crystal	space group	functional	mean electron effective mass [m_e]
BaPuO4(OH)·H2O	P-1, #2	DFT-r2SCAN	20.00
Zn2As2O7	C2/c, #15	DFT-r2SCAN	0.35